Calculated properties

Q: What does DD-PBE0 on HSE06 geometries give for the point defect Co_La in hexagonal La₂O₃ (charge -2, spin 1, about C1 symmetry, nucleus: La with 7 O at 2.37 to 2.71 Å and 1 Co at 3.10 Å, 3.1 Å from the atom with the most spin)?
A: The local spin population from Voronoi analysis is -0.012 electrons.

Task: estimate the PW6B95-D3(BJ)//ωB97X-D3(BJ) result for the gas-phase abstraction Rh(C2H4)2(acac) + Br → Rh(CH3C(O)CHC(CH2)O)(C2H4)2 + HBr (acac: acetylacetonate) (remark: the same calculation in ωB97M-V missed its lab check on transition metals' reaction enthalpies).
Answer: enthalpy of reaction at 298 K 26.0 kJ/mol

Q: What does BEEF-vdW + harmonic transition-state theory on rescaled rev-vdW-DF2 geometries and vibrations give for inward migration of oxygen at the Co/Si-terminated (100) surface of CoSi (most weakly bound O adatom at a coverage of 5.1 atoms/nm² (4 per cell), the rest remaining adsorbed, from its most stable surface site to its most stable subsurface site within 2.15 Å of the surface) (remark: not checked against measurements; rough, as the saddle is mainly a motion of other atoms; the saddle leads to a state with another adatom moved)?
A: The decadic logarithm of the 200 °C rate coefficient in s⁻¹ is -7.2, the decadic logarithm of the 300 °C rate coefficient in s⁻¹ is -3.7 and the decadic logarithm of the 400 °C rate coefficient in s⁻¹ is -1.3.

Q: What does LAK on r2SCAN geometries give for a Ga atom (bonded to 5 O; 3.36 Å from the defect) at interstitial H (charge -1; as H on metal; nearest metals Ga at 1.8 Å, In at 2.1 Å, In at 2.3 Å, In at 3.0 Å and Ga at 3.3 Å) in amorphous In-Ga-O with In:Ga = 1:1 (remark: such values missed their lab check; a learned potential made the glass; usually not the lowest form at this charge)?
A: The gallium-71 quadrupolar coupling C_Q is -14.9 MHz.

Q: What does HSE06 on r2SCAN geometries give for an O atom (bonded to 3 In; 2.53 Å from the defect) at an O vacancy (charge +2; the missing O was bonded to 4 In; nearest metals In at 2.5 Å, In at 2.5 Å, In at 2.5 Å, In at 2.7 Å and In at 3.5 Å) in amorphous In₂O₃ (a-In₂O₃) (remark: such values missed their lab check; a learned potential made the glass)?
A: The nuclear quadrupole coupling constant C_Q of ¹⁷O is 5.25 MHz.

Task: estimate the r²SCAN result for dissolved Os in tetragonal CuAl₂ (I4/mcm) (element-rich limits at μi = μi(pure element) or where a vacancy formation energy reaches zero, other compounds neglected) (remark: this method missed its lab check).
Answer: activation energy for Al-vacancy-mediated diffusion at equilibrium under Cu-rich conditions, referenced to the most stable site 2.92 eV and Q (V_Al mechanism, equilibrium, Al-rich, from the most stable site) 3.89 eV

Q: What does r2SCAN on HSE06 geometries give for Ga on Al's site next to Ga on Al's site in alpha-Al2O3 (R-3c) (charge +1, spin 1/2, about C1 symmetry, nucleus: Al with 6 O at 1.85 to 1.97 Å, 3.31 Å from the atom with the most spin) (remark: the isotropic part lacks core polarization)?
A: The ²⁷Al Fermi contact coupling A_iso is -8.15 MHz and the b(²⁷Al) = (A∥ − A_iso)/2 is 0.57 MHz.

Q: What does r2SCAN+rVV10 give for the P21/c monoclinic phase of Hf₀.₇₅Zr₀.₂₅O₂ with Ba dopants at 6.25% of cation sites and charge-neutralizing O vacancies at 3.12% of sites (0 GPa, Hf₂₃Zr₇Ba₂O₆₂ quasirandom supercell, single configuration)?
A: The density (ρ) is 8.951 g/cm^3 and the effective frequency of the polar lattice vibrations is 332 cm⁻¹.

Task: estimate the LC-ωPBE-D3(BJ)/SMD//B3LYP-D4 result for the aqueous cleavage of the Si-Si bond of SiH(OSiH3)2-SiH3 (a cluster model of silicon's native oxide) by water (helped by NH3) (microsolvated by 3 extra waters, 1 mol/L etchant, associative route) (remark: this method missed its lab check; the change with temperature is unreliable).
Answer: base-10 logarithm of the per-bond Eyring rate in s⁻¹ at 80 °C and an etchant concentration of 1 mol L⁻¹ 2.1

Task: estimate the PBEsol ΔSCF on r2SCAN+rVV10 geometries result for an F atom (bonded to C) of intact adsorbed CF on Ru(0001), with a full layer of H in fcc hollows (coverage 0.99 per nm²) (remark: its lab check passed, but had no case like this; at best metastable, as a reacted form is lower; a bond of the surface opens).
Answer: F 1s core-level binding energy (CLBE, Fermi-level reference, aligned to one measured peak) 686.02 eV

Task: estimate the r2SCAN+rVV10 result for cation-deficient rocksalt ZnO with 4.17% Ce and 4.17% compensating vacancies on the cation sublattice (0 GPa, Zn₄₄Ce₂O₄₈ quasirandom supercell, single configuration).
Answer: Bader charge of Ce (average) 2.31 e, Bader charge of Zn (average) 1.33 e and Bader charge of O (average) -1.32 e

Q: What does r²SCAN give for Ga on As's site next to interstitial H in zinc-blende GaAs (F-43m) (in its lowest form at each charge) (remark: the spin is unsure)?
A: The lowest of the three principal elastic dipole components, charge +1, Fermi level pinned to the VBM (positive = lattice dilation) is -1.9 eV, the P2 (principal elastic dipole components ordered P1 ≤ P2 ≤ P3, positive = expansive), q = +1, EF = E_VBM is 9.4 eV and the elastic dipole tensor, max. principal value (q = +1, EF at VBM, > 0 for expansion) is 10.2 eV.

Task: estimate the PBE0-D3(BJ)/SMD//B3LYP-D4 result for Si-O scission by H₃PO₄(aq) in SiF₃-OTi(OH)₃ (Ti silicate cluster) (microsolvated by 3 extra waters, 1 mol/L etchant, associative route) (remark: this method missed its lab check; the change with temperature is unreliable; the vibrations don't confirm a saddle; the metal has fewer neighbors than in many solids, so may react far more easily than its film; the metal may hold too few waters; forms with a further bridge, which can be much lower, were left out).
Answer: base-10 logarithm of the per-bond Eyring rate in s⁻¹ at 80 °C and an etchant concentration of 1 mol L⁻¹ 3.9 and base-10 logarithm of the per-bond Eyring rate in s⁻¹ at 160 °C and an etchant concentration of 1 mol L⁻¹ 3.4

Q: What does PBE0-D3(BJ)//ωB97X-D3(BJ) give for the gas-phase ion-pair formation e⁻ + Se(OiPr)2 → Se(OiPr)⁻ + OiPr⁺ (rearranged) + e⁻ (remark: not checked against measurements)?
A: The minimum energy thermochemically required for the reaction at 0 K is 6.26 eV.

Q: What does LDA give for polar orthorhombic (Pca21) HfO2 with N on 3.12% of the anion sites and F on 3.12% of the anion sites (stress-free, Hf32O60N2F2 cell, uniform polarization reversal with oxygen crossing the cation planes, through Pbcm) (remark: not checked against measurements)?
A: The activation barrier for ferroelectric switching is 161.7 meV per formula unit, the energy difference between the reversed and initial states at fixed dopant positions is 11.2 meV per formula unit and the Ps = ΔP/2 along the c axis is 66.4 μC/cm².

Q: What does r²SCAN give for Pd migration by the vacancy mechanism in WC (P-6m2) (on W's site, paired with a vacancy of W, rich limits set by the pure elements or spontaneous vacancies, ignoring other compounds) (remark: this method missed its lab check; diffusion in real samples may be far faster)?
A: The Ea for diffusion, equilibrium cv, W-rich is 9.50 eV and the Ea for diffusion, equilibrium cv, C-rich is 9.04 eV.

Task: estimate the HSE06 result for a nearest-neighbor Ga_Sn–Ta_Sn pair in rutile SnO₂ (P4₂/mnm) (most stable configuration of each charge state) (remark: not checked against measurements).
Answer: ε(+1/0) − Ev 0.34 eV, shift per unit pressure of the (+1/0) defect level measured from the valence band edge, ET − EV -8 meV/GPa and d[EC − ε(+1/0)]/dP 63 meV/GPa

Task: estimate the r²SCAN result for an In atom (bonded to 6 O at 2.07 to 2.32 Å) in amorphous In-Ga-O with In:Ga = 2:1 (defect-free quenched configuration #7) (remark: such values missed their lab check, which had only other elements; a learned potential made the glass).
Answer: quadrupole coupling constant C_Q of ¹¹⁵In 223 MHz and EFG asymmetry parameter η 0.60

Q: What does r2SCAN on r2SCAN+rVV10 geometries give for the reaction Al-O + H2O → Al-OH + H-O of one molecule with one Al-O bond in non-crystalline LaAlO₃ (single representative site, bond length 1.73 Å, nearest neighbors 4 O for the attacked Al and 2 Al and 2 La for the leaving O, whose other bonds lie at 84°, 118° and 131° to the breaking bond) (remark: barely checked against measurements; a learned potential made the glass; other bonds change too; probably about 0.2 eV too low, to judge by coupled cluster on molecules; the search is unsure in glasses with a metal; the attacked bond doesn't fully break)?
A: The E(TS) − E(free molecule) − E(empty glass) is 1.28 eV.

Task: estimate the RPBE//rev-vdW-DF2 result for NH3 adsorbed on Ir(111) precovered with 2.9 PF3 per nm² (1.03 nm² cell) (remark: the same calculation in rev-vdW-DF2 missed its lab check on clean surfaces).
Answer: Ead (negative = bound) -0.75 eV and change in adsorption energy relative to the clean surface (positive = weaker binding) -0.01 eV

Task: estimate the transition-state theory on r2SCAN+rVV10 result for a single adatom of Co on Mo(110) with one quarter of its top-layer sites taken by Zn (remark: not checked against measurements; the added element's arrangement is assumed).
Answer: site-to-site jump frequency per path along the easiest direction at 25 °C 40 s⁻¹, site-to-site jump frequency per path along the easiest direction at 100 °C 5800 s⁻¹, site-to-site jump frequency per path along the easiest direction at 250 °C 1.7e+06 s⁻¹ and site-to-site jump frequency per path along the easiest direction at 400 °C 4e+07 s⁻¹

Q: What does optB88-vdW//rev-vdW-DF2 give for CHCHCHCHC* → CHCHC* + C₂H₂* on the Si-terminated ZrSi₂(021) surface (c < a < b) (remark: the same calculation in rev-vdW-DF2 missed its lab check)?
A: The Ea from the adsorbed reactant is 0.76 eV.

Task: estimate the HSE06 result for an As vacancy complexed with H near the interface of coherently strained In₀.₅Ga₀.₅As on InP(001) (at a depth of 0.8 Å in the In₀.₅Ga₀.₅As from interface 1) (remark: one site in one model; shallow levels aren't counted; its depth differs with its charge).
Answer: stable charge state at the VBM of In₀.₅Ga₀.₅As 2 e and most stable defect charge when the Fermi energy is at the bottom of the In₀.₅Ga₀.₅As conduction band 0.00 e

Q: What does harmonic transition-state theory on rev-vdW-DF2 give for cyclo[C(CHCH₃)CHCHCHCH]_ads → cyclo[C(CHCH₂)CHCHCHCH]_ads + H_ads at the rhodium (100) surface (remark: this method missed its lab check on barriers)?
A: The log₁₀ of the forward rate constant kf (s⁻¹) at 200 °C is 9.8, the log₁₀ of the forward rate constant kf (s⁻¹) at 300 °C is 10.3, the log₁₀ of the forward rate constant kf (s⁻¹) at 400 °C is 10.7, the log10 of the backward rate constant in site⁻¹ s⁻¹ at 300 °C and unit coverages is 6.4 and the log10 of the reaction probability per gas-surface collision at 300 °C is 0.0.

Q: What does r²SCAN give for an extra Co atom in amorphous ZrSiO4 (mean over cells' lowest sites) (remark: not checked against measurements; a learned potential made the glass)?
A: The ε(+3/+2) − Ev is 0.40 eV and the ε(+2/+1) − Ev is 2.74 eV.

Task: estimate the r²SCAN result for a Ga atom (bonded to 5 O; 2.86 Å from the defect) at interstitial H (charge +1; as a hydroxyl; nearest metals Ga at 2.3 Å, Zn at 2.4 Å, Zn at 2.5 Å, Zn at 2.5 Å and Ga at 2.9 Å) in low-density amorphous structure of InGaZnO₄ at 5.53 grams per cubic centimetre (remark: not checked against measurements; a learned potential made the glass; without the cell's charged background, about 0.2 eV higher per unit of positive charge; with the core hole its sign may differ).
Answer: initial-state gallium 1s core-electron binding energy minus its mean value in the film without defects 0.00 eV and Ga 1s binding energy shift in the initial-state approximation, relative to the same atom without the defect -0.15 eV

Q: What does HSE06-D3(BJ)//r2SCAN+rVV10 with a CCSD(T) cluster correction give for the etch step (*Ge)2(*GeI)GeI + HF(g) → (*Ge)2(*GeI)GeF + HI(g) (HF replacing I) on Ge(100)-(2×1):I with one I on each dimer atom (surface unit cell of 1.28 nm²) (remark: r2SCAN+rVV10 missed its lab check on barriers)?
A: The activation energy from the adsorbed state is 1.62 eV, the transition-state energy relative to the separated reactants is 1.46 eV and the reverse activation energy from the adsorbed products is 1.10 eV.

Q: What does r2SCAN+rVV10//rev-vdW-DF2 give for MoBr₄ on Si-terminated Mo₅Si₃(110) (remark: the same calculation in rev-vdW-DF2 missed its lab check on binding energies; some starts fell apart, so it may be short-lived)?
A: The G_ads (harmonic), 10 Pa, 200 °C is -1.58 eV, the G_ads (harmonic), 10 Pa, 300 °C is -1.29 eV and the G_ads (harmonic), 10 Pa, 400 °C is -1.01 eV.

Q: What does r²SCAN give for cubic ZnTe (F4̄3m) (stretched along [110], otherwise unconstrained)?
A: The ε_trans (⊥ load, ⊥ [001]) at ε_axial = +1% is 0.0 %, the ε_trans (⊥ load, ⊥ [001]) at ε_axial = +2.5% is 0.0 %, the ε_trans (⊥ load, ⊥ [001]) at ε_axial = +5% is 0.0 %, the ε_trans (⊥ load, ⊥ [001]) at ε_axial = +7.5% is 0.1 %, the ε_trans (⊥ load, ⊥ [001]) at ε_axial = +10% is 0.1 % and the ε_trans (⊥ load, ⊥ [001]) at ε_axial = +12.5% is 0.3 %.

Q: What does ωB97M-V//r2SCAN+rVV10 give for octafluorocyclobutane adsorbed on fluorinated anatase TiO2(101), with 5.2 terminal F and 5.2 bridging F per nm² (coverage 0.86 per nm², intact) (remark: not checked against measurements)?
A: The energy of adsorption, negative when adsorption is favorable is -0.36 eV.

Task: estimate the HSE06-D3(BJ)//r2SCAN+rVV10 result for the reaction O-SiH2(NMe2)* + H2O → O-SiH2(OH)* + HNMe2 (co-reactant's ligand exchange; following O-H* + SiH2(NMe2)2 → O-SiH2(NMe2)* + HNMe2; the grafted Si is bonded to one O of the surface) on α-cristobalite SiO₂(101) surface with 4.9 single silanol groups/nm² (1.63 nm² surface cell) (remark: not checked against measurements).
Answer: pre-reaction adsorption energy (negative = energetically favorable) -0.69 eV, reaction energy from separated reactants to separated products -0.02 eV, ΔE_rxn (separated reactants → separated products, best site found) -0.42 eV, reaction energy from isolated reactants to adsorbed products (before desorption) -0.70 eV and desorption energy of the gas-phase product 0.68 eV

Q: What does ωB97X-D3(BJ) give for the transition state of the gas-phase oxidative addition WCp2 + HF → WHCp2F (triplet PES)?
A: The absolute value of the imaginary frequency is 842 cm⁻¹, the total Hirshfeld charge of the reactant 1 fragment is 0.42 e and the summed atomic spin populations Σρ_spin of the reactant 1 fragment is 1.83.